{"compound": "LaNi4F12", "space_group": "Im-3", "method": "DFT (r2SCAN)", "V/N [Å^3/atom]": 13.1}
{"compound": "AlB2-type TbB2", "method": "DFT-PBE", "formation enthalpy [eV/atom]": -0.53}
{"compound": "monoclinic Cd3AsI3", "space_group": "Pm, #6", "method": "DFT (r2SCAN)", "theoretical VBM–CBM gap [eV]": 1.40}
{"compound": "RbCuNiF6", "space_group": "F-43m", "method": "DFT (r2SCAN)", "volumetric mass density [g/cm3]": 4.49, "E_coh [eV/atom]": 3.81}
{"compound": "trigonal K3YV2O8", "space_group": "P-3m1, #164", "method": "hybrid DFT (HSE06)", "theoretical Eg^dir [eV]": 5.10}
{"compound": "trigonal La2IrPt", "space_group": "P-3m1, #164", "method": "DFT (r2SCAN)", "net magnetization [μB per atom]": 0.00}
{"compound": "cubic MgIn2S4", "space_group": "Fd-3m, #227", "method": "r2SCAN+rVV10", "formation enthalpy [eV/atom]": -1.05}
{"compound": "monoclinic Er2CoGe2", "space_group": "C2/m, #12", "method": "DFT (r2SCAN)", "remark": "the crystal is unstable", "negative of the reaction energy for O2 uptake [eV per molecule]": 11.61}